With LAK, we obtain for NiPdSi [P-62m, no. 189] (structure optimized with r2SCAN) a ballistic conductance per area (across the (0001) plane) of 0.440 ×10¹⁵ S/m², a ballistic conductance per area (across the (10-10) plane) of 0.353 ×10¹⁵ S/m², a ballistic conductance per area (across the (11-20) plane) of 0.360 ×10¹⁵ S/m² and a ballistic conductance per area (across the (10-11) plane) of 0.409 ×10¹⁵ S/m².
Calculations on a Ga atom (bonded to 4 O; 3.50 Å from the defect) at an O vacancy holding one H (charge +1; as H on metal; the missing O was bonded to 1 In, 1 Ga and 1 Zn; nearest metals Ga at 1.7 Å, Zn at 2.0 Å, In at 2.3 Å, Ga at 2.8 Å and Ga at 3.3 Å) in underdense amorphous InGaZnO4 of density 5.53 g/cm³ with LAK on r2SCAN geometries (remark: such values missed their lab check; a learned potential made the glass; includes a lasting rearrangement of the glass) yield a quadrupole coupling C_Q of ⁷¹Ga of -15.1 MHz.
Calculations on tungsten at the gallium position (W(Ga)) in alpha-gallium nitride (total magnetic moment 0 μB for q = +3 and 1 μB for q = +2) with HISS (remark: such values missed their lab check) yield an emission width at 0 K (electron capture at charge +3) of 0.46 eV and an emission width at 0 K (hole capture at charge +2) of 0.48 eV.
With r2SCAN meta-GGA, we obtain for a suspended (100)-oriented film, 0.75 nm in thickness, of ruthenium aluminide (RuAl) [Pm-3m, no. 221] (thickness 5 atomic layers, two Al-terminated surfaces, plus an ordered top-side N adlayer, areal density 5.6 at./nm²) (remark: the adsorbed layer is unstable against desorbing as molecules) a density of states at the Fermi level (per atom of the conductor) of 0.393 states/(eV atom).